Calculated properties

- Ag2BiCu2Pd2O8 (Fmmm): r²SCAN density ρ 6.58 g/cm^3, atomization energy per atom 3.72 eV atom⁻¹, DOS at EF 0.408 per eV per atom